DFT results

Q: What does M06-SX give for CsCl-type SrTe (space group Pm-3m) (pressure: 3 GPa)?
A: The CBM effective mass is 0.34 m_0.

Q: What does PBEsol+DMFT give for tetragonal Ni2Rh5 (space group I4/mmm) (pressure: 2 GPa)?
A: The maximum dynamically screened moment of a d shell in the paramagnetic state is 0.271 Bohr magnetons, the largest instantaneous d-shell moment m_inst is 1.318 Bohr magnetons and the quasiparticle mass enhancement is 1.501.

Q: What does PET-OMat-S (machine-learned potential) give for orthorhombic V2NbP (space group Cmcm)?
A: The formation enthalpy is -0.70 eV per atom.

Task: estimate the PBEsol result for tetragonal Ni12PdSn3 (space group P4/mmm).
Answer: net spin moment 0.10 μB/atom

Task: estimate the r2SCAN result for trigonal Mo3W2Nb4 (space group P-3m1) (+1% (0001) biaxial strain, out-of-plane dimension fixed).
Answer: strain energy 4.976 meV atom⁻¹ and average in-plane normal stress (+ tensile, − compressive) 5.020 GPa

Task: estimate the mTASK result for tetragonal RuMnV4 (space group P4/mmm).
Answer: DOS near E_F (about ±0.2 eV) 0.542 states/eV per atom

Task: estimate the r2SCAN result for Ca3OTe2 (space group P-3m1).
Answer: hole effective mass (harmonic mean over directions) 0.378 m_0

Task: estimate the SevenNet-l3i5 (machine-learned potential) result for tetragonal ZnMgCa2N (space group P4/mmm).
Answer: bulk modulus B 56 GPa

Q: What does vdW-DF2 give for Hf2Mn6B (space group Fm-3m)?
A: The DOS near E_F (about ±0.2 eV) is 1.034 states/eV per atom, the DOS spin polarization near E_F is -32.22 % and the maximum local spin moment is 1.861 Bohr magnetons.

Task: estimate the SevenNet-l3i5 (machine-learned potential) result for tetragonal Ni2WMoTi4 (space group P4/mmm).
Answer: elastic stiffness coefficient c44 51.27 GPa, Hill-averaged Poisson ratio 0.370, polycrystalline longitudinal sound velocity 5.402 km/s, S-wave velocity of the polycrystalline material 2.454 km/s and Debye temperature from elastic constants 336.2 K

Q: What does AM05 give for Hf4Ta4MnFe7 (space group P-43m)?
A: The net spin moment is 0.17 μB/atom.

Task: estimate the HSE06 result for SnMoSe4 (space group Cm) (remark: doubtful: it includes the strain energy of another functional's geometry).
Answer: formation enthalpy -0.24 eV per atom

Q: What does HSE06 give for Cu3Au-type Cu3Pt (ε_biax = +2% in the (110) plane)?
A: The DOS near E_F (about ±0.2 eV) is 0.240 states/eV per atom, the strain energy is 8.486 meV atom⁻¹ and the average in-plane normal stress (+ tensile, − compressive) is 5.221 GPa.

Q: What does HISS give for C8H9NOS (space group P-1)?
A: The calculated lowest direct bandgap is 5.026 eV.

Q: What does MS-PBEl give for orthorhombic CuLi7 (space group Cmmm)?
A: The DOS near E_F (about ±0.2 eV) is 0.364 states/eV per atom.

Task: estimate the PBEsol result for orthorhombic HgCdMgSe3 (space group C222_1).
Answer: CBM effective mass 0.06 m_0

Task: estimate the PBEsol result for tetragonal AlNi5Mn (space group P4/mmm) (remark: not the ground state).
Answer: DOS near E_F (about ±0.4 eV) 1.037 states/eV per atom, isotropic shear modulus μ (Hill approximation) 65.46 GPa, E_Hill 173.8 GPa, highest Γ-point phonon frequency of the simulation cell 408.8 cm^-1, maximum local spin moment 2.661 Bohr magnetons and Hill-averaged Poisson ratio 0.328

Q: What does HISS give for monoclinic Sn4AgAuPdCo (space group Cm)?
A: The calculated energy band gap is 0.00 eV.

Task: estimate the LDA result for Ga2TeS (space group P4/mmm) (at 4 GPa).
Answer: average volume per atom 19.8 Å³/atom

Task: estimate the PBEsol result for monoclinic Ni3Pt4CoSi4 (space group Pm) (ε_biax = +1.5% in the (001) plane).
Answer: average volume per atom 12.7 Å³/atom

Q: What does r²SCAN+D3(BJ) give for monoclinic C2H6Hg (space group P2_1/c)?
A: The unit-cell parameter a is 3.855 Å, the length of lattice vector b is 7.539 Å, the calculated density is 4.005 g/cc, the mean distance to the closest neighbouring atom is 1.203 Å, the ∠(a, c) of the conventional cell is 117.1 deg and the distance from mercury to the closest atom in its first coordination shell is 2.104 Å.

Q: What does r2SCAN give for tetragonal WZr2Si2 (space group P4/mbm) (ε_biax = +1.6% in the (001) plane)?
A: The ε_zz (z normal to the (001) plane) is -1.381 %.

Task: estimate the r2SCAN result for rhombohedral InSc2S (space group R3m) ([0001]–[1-100] shear strain: +3.38%).
Answer: calculated energy band gap 0.00 eV

Q: What does MACE-MPA-0 (machine-learned potential) give for trigonal Sn2GaAlSr2H2 (space group P3m1)?
A: The isotropic shear modulus μ (Hill approximation) is 26.96 GPa, the E_Hill is 66.75 GPa, the elastic stiffness coefficient c11 is 95.69 GPa, the elastic stiffness coefficient c12 is 32.64 GPa, the elastic stiffness coefficient c13 is 24.34 GPa and the elastic stiffness coefficient c33 is 50.27 GPa.

Q: What does PBEsol give for MoCu3Co2 (space group P-6m2)?
A: The net spin moment is 0.57 μB/atom.

Q: What does PBEsol give for tetragonal ZnLi3Co8Ge4 (space group I4/mmm)?
A: The bulk modulus B is 139 GPa.

Q: What does PET-OMat-S (machine-learned potential) give for monoclinic NiCoFe5 (space group Cm) (ε_biax = -4.5% in the (100) plane)?
A: The strain energy is 36.20 meV atom⁻¹ and the average in-plane normal stress (+ tensile, − compressive) is -9.863 GPa.

Q: What does PBEsol give for cubic TiSnBa2O6 (space group Fm-3m)?
A: The formation enthalpy is -2.77 eV per atom.

Task: estimate the PET-MAD-S 1.6 (machine-learned potential) result for monoclinic Pb2GeF8 (space group C2/m).
Answer: average volume per atom 15.6 Å³/atom

Q: What does HSE06+D3 give for SbAlCl6 (space group C2/m)?
A: The calculated density is 2.328 g/cc, the mean distance to the closest neighbouring atom is 2.206 Å, the unit-cell parameter a is 14.64 Å, the length of lattice vector b is 11.58 Å, the lattice parameter c is 6.496 Å and the ∠(a, c) of the conventional cell is 110.5 deg.

Q: What does optB86b-vdW give for cubic Pd7V (space group Fm-3m)?
A: The net spin moment is 0.17 μB/atom.

Q: What does r²SCAN+rVV10 give for monoclinic H2MnO2 (space group C2/m) (ε_biax = -3% in the (001) plane)?
A: The net spin moment is 0.00 μB/atom.